At the DFT (r2SCAN) level, a C dangling bond (backed by three Si, a C adatom over a second-layer C) with added F near the interface of nitrided SiO2 on the polar faces of 4H-SiC (0.4 Å into the amorphous SiO2 from interface 1, the Si face, (0001), of 4H-SiC against nitrided SiO2) (remark: one site in one model; the site was built around H, so may be tight; a lower structure may be missing; not checked against measurements) shows an energy required to remove the F atom to a free neutral atom at fixed defect charge +1 of 1.22 eV, an energy required to remove the F atom to a free neutral atom at fixed defect charge 0 of 5.00 eV, a binding energy relative to an isolated F atom (positive if bound) with the Fermi level at the 4H-SiC valence band maximum of 2.95 eV, a F binding energy E_b (free-atom reference, positive if bound, E_F at 4H-SiC midgap) of 4.25 eV and an E_b vs. free F atom (E_F = E_c of 4H-SiC, > 0 if bound) of 5.00 eV. At the HISS level, a near-interface V_S–F complex for h-BN on single-layer MoS2 (1.5 Å into the monolayer MoS2 from interface 1) (remark: one site in one model; the defect moves or rebonds away from this site; includes a wider rearrangement of the stack; not checked against measurements) shows an energy required to remove the F atom to a free neutral atom at fixed defect charge +1 of 5.43 eV, an energy required to remove the F atom to a free neutral atom at fixed defect charge 0 of 4.43 eV, an atomic F binding energy (positive if bound), E_F at the VBM of single-layer MoS2 of 5.43 eV and an E_b relative to an isolated F atom (positive if bound), E_F at midgap of monolayer MoS2 of 4.47 eV. According to hybrid DFT (HSE06), a V_O–F complex near the interface of Al2O3 with In-terminated InAs(001) (0.4 Å into the amorphous Al2O3 from interface 1, the upper cation-terminated (001) face of InAs against Al2O3) (remark: one site in one model; includes a wider rearrangement of the stack; not checked against measurements) has an energy required to remove the F atom to a free neutral atom at fixed defect charge +1 of 6.07 eV.